Simulation summary

* CoNiSi (P4/nmm, No. 129): vdW-DF-C09 net magnetization 0.00 μ_B/atom
* RuSrBa2S6 (I4/m, No. 87), pressurized to 3 GPa: DFT (r2SCAN) net magnetization 0.00 μ_B/atom